PBEsol gives NbWSiC3 (P3m1) a calculated electronic band gap of 0.0 eV.
LDA gives monoclinic Sc$_{5}$YN$_{6}$ (scandium yttrium nitride) (P2/m) a calculated electronic band gap of 0.0 eV.
HSE06 predicts that orthorhombic intermetallic Sc$_{2}$GaAl$_{3}$ (Pmm2) has a calculated electronic band gap of 0.0 eV.
B3LYP predicts that monoclinic CsRbAuSb (cesium rubidium gold antimonide) (P2$_{1}$/m) (on the lattice of CsRbAgSb) has a calculated electronic band gap of 2.0 eV.
In experiments on unstrained Ru2Ge3 (tetragonal (high-temperature), P-4c2), the band gap is 0.34 eV (high-temperature phase, from resistivity, resistivity vs temperature). N12-SX predicts that high-temperature Ru$_{2}$Ge$_{3}$ (+3% biaxial strain in the (001) plane, other dimensions held) has a calculated electronic band gap of 0.9 eV.
rev-vdW-DF2 gives CdHgZn2S4 (R3m) a calculated electronic band gap of 0.5 eV.
r2SCAN gives trigonal MgCd$_{2}$O$_{3}$ (magnesium cadmium oxide) (P$\bar{3}$m1) a calculated electronic band gap of 1.2 eV.
HSE06 predicts that rhombohedral CoZnSn$_{2}$O$_{6}$ (cobalt zinc tin oxide) (R3) has a calculated electronic band gap of 2.6 eV.